{"formula": "initially bare Mo(100), then modified (added S: 5.1 per nm²)", "case": "recoil ejection of Mo from the surface, kick along the outward normal to the Mo atom, which has 9 Mo-Mo and 2 Mo-S bonds to the surface and lies 1.06 Å below the highest atom, 0.79 nm² cell at 0 K, one trajectory after a recoil of 7.681 eV", "xc": "r2SCAN molecular dynamics", "rise of the Mo (at 14.66 fs) [Å]": 0.56, "rise of the Mo (at 27.67 fs) [Å]": 1.00, "rise of the Mo (at 45.41 fs) [Å]": 1.54, "rise of the Mo (at 65.81 fs) [Å]": 2.07, "rise of the Mo (at 85.69 fs) [Å]": 2.51, "rise of the Mo (at 115.42 fs) [Å]": 3.05}
{"formula": "bare silicon (100) surface with p(2×2) buckled dimers", "case": "reaction SiH2I2 → SiH2I* + I* (dissociative adsorption), calculated in a cell of 1.18 square nanometers", "xc": "r2SCAN+rVV10", "change in the cell's outward dipole (with the products adsorbed, from the surface before the step) [e Å]": 0.26}
{"formula": "aluminium nitride (AlN)", "case": "substitutional W on the Al site (W_Al), charge 0, spin 3/2, about Cs symmetry, nucleus: N with 3 Al at 1.87 to 1.89 Å and 1 W at 2.00 Å, 2.0 Å from the atom with the most spin, mean of 2 alike", "xc": "PBEsol on HSE06 geometries", "remark": "the ground state is unsure", "isotropic ¹⁴N hyperfine coupling a [MHz]": -0.18, "axial ¹⁴N hyperfine coupling b (A∥ = a + 2b) [MHz]": 1.22, "quadrupole coupling eQVzz/h of ¹⁴N [MHz]": -0.54, "net spin on the atom (in its Voronoi cell) [electrons]": 0.134}
{"formula": "amorphous Ga-Zn mixed oxide with a molar Ga-to-Zn ratio of 1:2", "case": "O atom (bonded to 1 Ga and 2 Zn; 2.88 Å from the defect) at an O vacancy holding one H (charge -1; as H on metal; the missing O was bonded to 3 Ga; nearest metals Ga at 1.5 Å, Ga at 1.9 Å, Ga at 2.0 Å, Zn at 2.5 Å and Zn at 3.4 Å)", "xc": "DFT-r2SCAN", "remark": "such values missed their lab check; a learned potential made the glass; it may ionize in a larger cell; metals trap two of the electrons, and in HSE06 such forms are almost never as stable as charge +1", "quadrupole coupling C_Q of ¹⁷O [MHz]": 3.90, "field-gradient asymmetry η": 0.81}
{"formula": "amorphous indium gallium zinc oxide with an atomic ratio of In:Ga:Zn = 2:3:1", "case": "O atom (bonded to 1 In and 2 Ga; 2.79 Å from the defect) at an O vacancy holding one H (charge -1; as H on metal; the missing O was bonded to 1 In, 1 Ga and 1 Zn; nearest metals In at 1.8 Å, Zn at 2.1 Å, Ga at 2.3 Å, In at 3.2 Å and In at 3.3 Å)", "xc": "DFT-r2SCAN", "remark": "such values missed their lab check; a learned potential made the glass; it may ionize in a larger cell; metals trap two of the electrons, and in HSE06 such forms are almost never as stable as charge +1; includes a lasting rearrangement of the glass", "quadrupole coupling C_Q of ¹⁷O [MHz]": 5.48, "field-gradient asymmetry η": 0.19}
{"formula": "(Ge)(O)(Si)Si dangling-bond center, with the DB on the central Si, near the SiO2/Si0.5Ge0.5(001) interface (Si0.5Ge0.5 coherently strained to Si)", "case": "0.7 Å into the Si0.5Ge0.5 from interface 2, total charge 0, reaction: Si-H + H2O → Si-OH + H2", "xc": "r2SCAN+rVV10", "remark": "one path at one site in one model; an end point may not be fully relaxed; not checked against measurements", "energy of the initial state relative to the neutral passivated site alone and H2O in the gas [eV]": -0.05, "energy of the transition state relative to the neutral passivated site alone and H2O in the gas [eV]": 1.45, "energy of the final state relative to the neutral passivated site alone and H2O in the gas [eV]": 0.02}
{"formula": "clean Si0.5Ge0.5(100)-p(2×2) with asymmetric dimers after uptake of 9.8 Br/nm²", "case": "removal of one surface atom as SiBr4(g), simulation cell with a 1.23 nm² cross-section parallel to the surface", "xc": "RPBE//r2SCAN+rVV10", "remark": "not checked against measurements; a rebuilt layer, which a real surface needn't reach; an upper bound; one random arrangement of the alloy", "removal energy (at the easiest site found, with any ligands taken from the surface) [eV]": 0.27}
{"formula": "monoclinic hafnium(IV) oxide", "case": "complex of substitutional Lu on the Hf site and substitutional Sn on the Hf site (Lu_Hf–Sn_Hf), charge 0, spin 1/2, about C1 symmetry, nucleus: Sn with 6 O at 2.00 to 2.13 Å, part of the defect, 2.68 Å from the atom with the most spin", "xc": "PBEsol on HSE06 geometries", "net spin on the atom (in its Voronoi cell) [electrons]": -0.004}
{"formula": "dried amorphous SiO2 substrate with exposed, strained silicon sites and 1.4 × 10¹⁴ free OH groups per cm²", "case": "Mg atom (bonded to 6 C, and to O of the surface) of intact adsorbed MgCp2, adsorption density 0.69 nm⁻²", "xc": "r2SCAN ΔSCF on r2SCAN+rVV10 geometries", "remark": "its lab check passed, but had no case like this; one small patch, and a learned potential made the glass; the surface is metastable, as it has a lower form; partly dissociated, with a bond stretched by over 18%; its calibration, in a metal, may not carry over; at best metastable, as a reacted form is lower", "core-level Mg 2p3/2 binding energy (from the vacuum level of the adsorbate-free surface, calibrated to one measured line) [eV]": 57.28}
{"formula": "unmodified ruthenium (0001)", "case": "ordered monolayer of the carboxylic acid C8H8O2 (R-COOH → RCOO* + ½ H2, R = benzyl), packing density 4.54 molecules/nm², 2 per supercell", "xc": "rev-vdW-DF2", "remark": "not checked against measurements", "reaction energy per molecule (from the uncoated surface and the gas, negative if favourable) [eV]": -1.65, "reaction energy per area (from the uncoated surface and the gas, negative if favourable) [eV/nm²]": -7.5, "work function of the uncoated surface [eV]": 5.38}
{"formula": "α-tellurium(IV) oxide", "case": "substitutional Sr on the Te site (Sr_Te)", "xc": "DD-RSH-CAM", "remark": "this charge state isn't settled", "distance from the Sr atom to its nearest neighbour, O (charge 0) [Å]": 2.39, "displacement of the Sr atom from the lattice site (charge 0) [Å]": 0.65, "distance from the Sr atom to its nearest neighbour, O (charge -2) [Å]": 2.39, "displacement of the Sr atom from the lattice site (charge -2) [Å]": 0.59}
{"formula": "Ge(001)-(2×1):H surface, apart from the reacting sites", "case": "reaction GeH3SiH3(g) → GeH2SiH3* + H* (dissociative adsorption) at the two atoms of one dimer (bare Ge and bare Ge), cell cross-section 2.56 nm² parallel to the surface", "xc": "RPBE//r2SCAN+rVV10", "remark": "r2SCAN+rVV10 missed its lab check on barriers", "activation barrier (from the adsorbed state) [eV]": 0.38, "transition-state energy (relative to the separated reactants) [eV]": 0.62, "reverse barrier [eV]": 1.60, "overall barrier (largest rise from any state to a later one) [eV]": 0.62}
{"formula": "Si-H bond scission in Si(SiH3)(OH)2-H by HF plus H3O⁺ in aqueous solution (model of silicon)", "case": "3 additional explicit water molecules, 1 M preassociated etchant, associative pathway", "xc": "ωB97M-V/SMD//B3LYP-D4", "remark": "this method missed its lab check", "electronic energy of the reactant complex relative to the separated reactants [kJ/mol]": -36.1, "electronic energy of the first transition state relative to the separated reactants (Si-F forms and 3 H transfers) [kJ/mol]": -14.0, "electronic energy of the intermediate relative to the separated reactants (adduct) [kJ/mol]": -65.7, "electronic energy of the second transition state relative to the separated reactants (Si-H breaks and 2 H transfers) [kJ/mol]": 9.8, "electronic energy of the product complex relative to the separated reactants [kJ/mol]": -132.6}
{"formula": "hexagonal lanthanum sesquioxide", "sg": "P-3m1, no. 164", "case": "complex of substitutional Ge on the La site and an O monovacancy (Ge_La–V_O), charge 0, spin 1/2, on the O site with 4 La at a mean 2.39 Å, about Cs symmetry, nucleus: La with 6 O at 2.36 to 2.56 Å, 3.97 Å from the atom with the most spin, mean of 2 alike", "xc": "PBEsol on HSE06 geometries", "remark": "this charge is never the stable one", "net spin on the atom (in its Voronoi cell) [electrons]": 0.039}
{"formula": "bimolecular gas-phase exchange SiCl(CH2CH3)2(CH3) + Zn(C2H5)2 → SiCl(CH2CH3)3 + Zn(C2H5)(CH3)", "xc": "ωB97M-V//ωB97X-D3(BJ)", "Eckart tunneling factor at the highest transition state (100 °C)": 1, "Eckart tunneling factor at the highest transition state (200 °C)": 1, "Eckart tunneling factor at the highest transition state (300 °C)": 1, "Eckart tunneling factor at the highest transition state (400 °C)": 1}
{"formula": "the aqueous cleavage of the Al-O bond of [Al(OH)3-OSi(OH)3]⁻ (a cluster model of a silicate of Al) by HF2⁻", "case": "3 further explicit waters, etchant at 1 mol/L, a path on which the metal first binds the new group", "xc": "ωB97M-V/SMD//B3LYP-D4", "remark": "this method missed its lab check; continuum solvation is poor at so high a charge; includes the metal's uptake of water; the metal may hold too few waters; forms with a further bridge, which can be much lower, were left out", "electronic energy of the first transition state relative to the separated reactants (Al-F forms and H transfer) [kJ/mol]": -47.6}
{"formula": "orthorhombic Hf0.5Zr0.5O2(100) on amorphous SiO2", "case": "O atom (bonded to 1 Si at 1.61 Å and 1 Hf at 2.15 Å with an angle of 125°; 6.3 Å from the defect's centre; 0.7 Å into the amorphous SiO2 from the interface) at interstitial H (charge -1; 0.4 Å into the amorphous SiO2 from the interface) in a stack", "xc": "HSE06 ΔSCF", "remark": "atoms' shifts narrowly missed their lab check; one small model of the interface; the alloy is an ordered stand-in", "core-level O 1s binding-energy shift (relative to the same atom without the defect) [eV]": -0.20}
{"formula": "hexagonal Ti2AlC", "sg": "P6_3/mmc, no. 194", "case": "substitutional In on the Al site (In_Al)", "xc": "PBEsol on r2SCAN geometries", "remark": "not checked against measurements", "solution energy (against bulk In and bulk Al) [eV]": 0.06}
{"formula": "amorphous indium gallium zinc oxide with an atomic ratio of In:Ga:Zn = 1:4:1", "case": "Ga atom (bonded to 4 O; 2.48 Å from the defect) at interstitial H (charge -1; as a hydroxyl; nearest metals Ga at 2.3 Å, Ga at 2.5 Å, Ga at 2.5 Å, Ga at 2.9 Å and In at 3.3 Å)", "xc": "LAK on r2SCAN geometries", "remark": "such values missed their lab check; a learned potential made the glass; metals trap two of the electrons, and in HSE06 such forms are almost never as stable as charge +1; includes a lasting rearrangement of the glass", "quadrupole coupling C_Q of ⁷¹Ga [MHz]": -11.4}
{"formula": "4H-SiC(000-1), with one H on each top C atom", "case": "etch step (*Si)CH3 → *SiH + CH2(g) (CH2 leaving; once the site has reacted with 2 H2), 0.98 nm² cell", "xc": "HSE06-D3(BJ)//r2SCAN+rVV10", "remark": "may include the relief of strain in an etched pit; on the hexagonally stacked one of this polytype's two terraces", "calculated gap of the thin slab with its surface states (after the step, with any gaseous product gone) [eV]": 3.41, "highest occupied level of the slab (after the step, with any gaseous product gone, relative to vacuum) [eV]": -4.64, "lowest unoccupied level of the slab (after the step, with any gaseous product gone, relative to vacuum) [eV]": -1.22}
{"formula": "amorphous In-Ga mixed oxide with a molar In-to-Ga ratio of 1:5", "case": "O atom (bonded to 3 Ga; 3.88 Å from the defect) at interstitial H (charge +1; as a hydroxyl; nearest metals Ga at 2.2 Å, Ga at 2.5 Å, In at 2.6 Å, Ga at 2.8 Å and Ga at 3.0 Å)", "xc": "DFT-r2SCAN", "remark": "such values missed their lab check; a learned potential made the glass", "quadrupole coupling C_Q of ¹⁷O [MHz]": 4.87, "field-gradient asymmetry η": 0.42}
{"formula": "diffusion of the interstitial O along the coincidence interface of Si-terminated NiSi2(111) with N-terminated TiN(111)", "case": "near-coincidence 7:12 cell, rotated through 10.9°, TiN layer under -2.8% and -2.8% in-plane strain", "xc": "RPBE", "remark": "the same calculation in r2SCAN missed its lab check; an idealized interface; some host atoms leave their sites in the lowest form", "segregation energy from the same defect in bulk NiSi2 (negative if bound) [eV]": -1.65}
{"formula": "Si vacancy with added 4 H near the interface of Si3N4 on Si(001)", "case": "at a depth of 3.8 Å in the Si from interface 1", "xc": "DFT-r2SCAN", "remark": "one site in one model; the defect moves or rebonds away from this site; includes a wider rearrangement of the stack; its rebonding leaves an atom further out short of a bond; not checked against measurements", "binding energy (positive if bound) relative to 4 separate atoms of interstitial H 8.5 Å into the Si (Fermi level at mid-gap of Si) [eV]": 8.15}
{"formula": "orthorhombic silicon carbodiimide nitride (Si2CN4)", "sg": "Aea2, no. 41", "case": "Cr at an interstitial site (Cr_i), μ_Cr = -1.75 eV referenced to elemental Cr", "xc": "r2SCAN with HSE06 band edges", "remark": "a lower state may be missing; the host itself is unstable; the chemical potentials are unsure; not checked against measurements", "formation energy with Fermi level at valence band top (charge +1) [eV]": 0.97, "formation energy with Fermi level at valence band top (charge 0) [eV]": 3.96, "formation energy with Fermi level at valence band top (charge -1) [eV]": 7.73, "formation energy with Fermi level at valence band top (charge -2) [eV]": 12.27, "formation energy with Fermi level in mid gap [eV]": 3.86}
{"formula": "InGaZnO4", "sg": "P2/m", "case": "Si on Ga's site next to a vacancy of In, with its cations ordered, on the In site with 6 O neighbours at a mean 2.19 Å, net spin 1 μB at charge -1 and 0 μB at charge -2", "xc": "DFT-r2SCAN", "remark": "from an extrapolated curve; such barriers missed their lab check, and real ones can be far lower", "Marcus capture barrier (electron capture at charge -1) [eV]": 0.61, "classical capture barrier from the configuration-coordinate curves (hole capture at charge -2) [eV]": 0.01, "Marcus capture barrier (hole capture at charge -2) [eV]": 0.00}
{"formula": "Hf/N-terminated HfN(100) with adsorbed HfH(NH2)Cl2", "xc": "rev-vdW-DF2", "remark": "this method missed its lab check", "formation energy (against Hf(s), HCl(g), NH3(g) and H2(g)) [eV]": -7.35}
{"formula": "the aqueous cleavage of the Si-P bond of SiH2(OH)-PH2 (a cluster model of phosphorus-doped silicon) by HF with H3O⁺", "case": "3 further explicit waters, etchant at 1 mol/L, its parts already together, associative path", "xc": "ωB97M-V/SMD//B3LYP-D4", "remark": "this method missed its lab check", "Gibbs energy of the fourth transition state relative to the separated reactants (Si-P breaks, Si-O breaks and H transfer, 25 °C) [kJ/mol]": -10.0, "Gibbs energy of the product complex relative to the separated reactants (25 °C) [kJ/mol]": -73.5}
{"formula": "the reaction Ti(N(CH3)2)3(Cp)* → Ti(N(CH3)2)3* + (Cp)* on Si-terminated C54-TiSi2(111) precovered with 13.2 H per nm²", "case": "1.82 nm² cell", "xc": "RPBE//rev-vdW-DF2", "remark": "the surface itself rearranges; the layer rearranges into a lower form than its reference; counts from the reactant's rearranged layer; the top may be too high, as its layer is in a higher form than the reactant's; the search may have missed a lower arrangement of the layer; may include a further rebuilding of the surface; the reactant is unbound in this method, so this means little", "activation barrier from the adsorbed reactant [eV]": 2.09}
{"formula": "cubic ordered In0.25Al0.75As", "sg": "P-43m, no. 215", "case": "substitutional Cr on the In site (Cr_In), ordered alloy", "xc": "DD-RSH-CAM", "remark": "this method missed its lab check on levels", "emission width at 300 K (electron capture at charge 0) [eV]": 0.26}
{"formula": "tetragonal Nb4N3", "sg": "I4/mmm, no. 139", "case": "substitutional Os on the N site (Os_N), most stable of the symmetry-inequivalent sites", "xc": "optB86b-vdW on r2SCAN geometries", "remark": "not checked against measurements", "solution energy (against bulk Os and N2) [eV]": 8.25}
{"formula": "a free-standing (001) film of 6 cation layers cut from antipolar orthorhombic (Pbca) Hf0.5Zr0.5O2", "case": "indexed on a 10.0 × 5.2 × 5.1 Å cell, Hf and Zr in alternate planes, bare, doped with 1 Ge for Hf per 53 Å² cell, dopants in the middle layers", "xc": "PBEsol on r2SCAN+rVV10 geometries", "remark": "not checked against measurements", "solution energy (taking up rutile GeO2 and giving off monoclinic HfO2) [eV per Ge]": 0.939, "magnitude of the change on doping in the vacuum-level step [eV]": 0.10}
{"formula": "layered hexagonal (held flat) ZnS with Mg on 50% of the cation sites", "case": "stress-free, one quasi-random Zn24Mg24S48 cell", "xc": "r2SCAN+rVV10", "remark": "not checked against measurements", "lattice constant a [Å]": 4.116, "lattice constant c [Å]": 5.477}